Task: estimate the HISS result for a (101)-oriented Cs₂TeI₄ surface (space group I4/mmm, tetragonal) (12.9 Å film).
Answer: calculated direct band gap 2.955 eV

Task: estimate the optPBE-vdW result for selenium replacing boron in Pt₃B (space group P6₃22, hexagonal) (1 in 6).
Answer: density of electronic states g(E) within roughly 0.4 eV on either side of the Fermi level 0.540 states/eV per atom

Q: What does HSEsol give for the (11-20) surface of In3Al2N4As (space group R3m) (3.5 Å film)?
A: The calculated VBM–CBM gap is 2.46 eV.

Task: estimate the DFT (PBEsol) result for Hf₃Zr₂C₂N₃ (space group I4mm, tetragonal).
Answer: density of electronic states g(E) within roughly 0.4 eV on either side of the Fermi level 0.250 states/eV per atom

Task: estimate the HSE06 hybrid DFT result for Tl₂SeI₄ (space group I4/mmm, tetragonal).
Answer: CBM effective mass 0.47 m_e

Task: estimate the rev-vdW-DF2 result for ZrW₂MoSe₇S (space group Pm, monoclinic).
Answer: 589 nm reflectivity 40.15 %, RI at 589 nm 4.235, RI at 193 nm 1.656 and extinction coefficient at 193 nm 2.200

Q: What does r2SCAN meta-GGA give for copper replacing cobalt in L21 Co₂FeAl (1 in 16)?
A: The lattice constant a is 5.685 Å, the mean dopant-site bond length (CN = 8) is 2.511 Å and the per-atom volume change ΔV/V_0 is 1.395 %.

Q: What does r2SCAN meta-GGA give for Na6CdGe2 (space group C2/m)?
A: The density of electronic states g(E) within roughly 0.2 eV on either side of the Fermi level is 0.068 states/eV per atom.

Q: What does HSE06 hybrid DFT give for the (0001) surface of Au2Ga2Sb (space group P63/mmc) (19.2 Å film) (remark: doubtful: it includes the strain energy of another functional's geometry)?
A: The γ_surf is 0.60 J m-2.

Q: What does DFT (PBEsol) give for Si substituting for Sn in CaLa2CSn (space group P2/m) (1 in 6)?
A: The density of electronic states g(E) within roughly 0.4 eV on either side of the Fermi level is 0.370 states/eV per atom.

Q: What does BEEF-vdW give for LaTiO₃ (space group R3̄c, rhombohedral)?
A: The density of electronic states g(E) within roughly 0.4 eV on either side of the Fermi level is 0.536 states/eV per atom.

Task: estimate the PET-OMat-S (machine-learned potential) result for Sr substituting for Ta in wolframite-type GaTaO4 (space group P2/c) (1 in 4).
Answer: ΔE_sub 6.83 eV

Q: What does SevenNet-l3i5 (machine-learned potential) give for a (010)-oriented MnFe₇ surface (space group Cmmm, orthorhombic) (7.9 Å film)?
A: The γ_surf is 1.85 J m-2.

Task: estimate the DFT (PBEsol) result for Hf₄NiAl (space group P4/mcc, tetragonal).
Answer: V/N 18.6 Å³/atom

Q: What does DFT (PBEsol) give for a (112̄0)-oriented Sc₄NiCu₂Ga surface (space group R3̄m, rhombohedral) (11.4 Å film)?
A: The density of electronic states g(E) within roughly 0.2 eV on either side of the Fermi level is 0.813 states/eV per atom.

Task: estimate the r2SCAN meta-GGA result for iron replacing iridium in IrCo₆ (space group P6̄m2, hexagonal) (25% Fe).
Answer: density of electronic states g(E) within roughly 0.4 eV on either side of the Fermi level 0.864 states/eV per atom, spin polarization P close to the Fermi level -56.47 %, net magnetic moment of the simulation cell (spin only) 47.67 μ_B and largest on-site spin moment 2.893 μ_B

Q: What does r2SCAN meta-GGA give for Sc₂C (space group P3̄m1, trigonal)?
A: The lattice constant a is 3.323 Å and the unit cell dimension c is 5.661 Å.

Q: What does r2SCAN meta-GGA give for a neutral cobalt-on-strontium antisite in Sr₂CoReO₆ (space group P2₁/c, monoclinic) (40-atom cell) (remark: not the ground state; doubtful)?
A: The average nearest-neighbor outward relaxation at the defect site is -0.029 Å and the largest atomic shift in the host crystal is 0.457 Å.

Task: estimate the vdW-DF3-opt1 result for the (110) surface of PtCuAl (space group F-43m) (8.2 Å film) (remark: doubtful: it includes the strain energy of another functional's geometry).
Answer: γ_surf 1.41 J m-2

Q: What does PET-OMat-S (machine-learned potential) give for a neutral K vacancy (site 2 of 2) in K3In2Br5 (space group I4/mmm) (30-atom cell, from the pure elements)?
A: The energy of formation is 2.80 eV.

Task: estimate the HSE06 hybrid DFT result for a neutral magnesium-on-rhodium antisite in Mg₄Rh₂Ag₃ (space group P3̄m1, trigonal) (36-atom cell, from the pure elements) (remark: doubtful: it includes the strain energy of another functional's geometry).
Answer: energy of formation 1.55 eV

Task: estimate the PET-OMat-S (machine-learned potential) result for a neutral Br-on-Cl antisite in Cs4Cl3Br (space group Pm-3m) (32-atom cell, from the pure elements).
Answer: energy of formation 0.41 eV

Q: What does HSE06 hybrid DFT give for HfSnGe₂O₈ (space group C2/m, monoclinic)?
A: The lattice constant a is 9.224 Å, the unit-cell parameter b is 6.083 Å and the unit cell dimension c is 4.611 Å.

Task: estimate the PET-MAD-S 1.6 (machine-learned potential) result for the neutral nitrogen interstitial in Ti₆VSb₂ (space group P6̄2m, hexagonal) (27-atom cell, from the pure elements).
Answer: energy of formation -2.78 eV